r2SCAN gives Cu2Zn2O3 [Pc] an enthalpy of formation of -1.11 eV per atom.
r2SCAN gives the magnesium scandium aluminum oxide MgScAlO₄ [R3m] an enthalpy of formation of -3.38 eV per atom.
r2SCAN predicts that anhydrite (CaSO₄) has an enthalpy of formation of -2.39 eV per atom. Experiment gives CaSO4 (Cmcm) a formation enthalpy of -1434.5 kJ/mol, or -2.4779 eV/atom (298 K, anhydrous).
r2SCAN gives the magnesium tantalum oxide Mg₂TaO₄ [P1] (no spin) an enthalpy of formation of -2.91 eV per atom.